Simulation summary

## clean InP(110), surface P atom (bonded to 3 In, and to In of the adsorbate; 0.1 Å below the adsorbate-free surface's top heavy atom) beside reacted InMe3 (split into C2H6In (on In and P) and CH3 (on P)), θ = 0.68 nm⁻²
r²SCAN ΔSCF on r²SCAN+rVV10 geometries results
remark: its lab check passed, but had no case like this; other products may be lower
core-level P 2p3/2 binding energy (from the vacuum level of the adsorbate-free surface, calibrated to one measured line): 133.42 eV
core-level P 2p3/2 binding-energy shift (relative to the substrate's own line): 0.10 eV
initial-state part of the P 2p3/2 shift (relative to the substrate's own line): 0.03 eV
final-state (screening) part of the P 2p3/2 shift (relative to the substrate's own line): 0.07 eV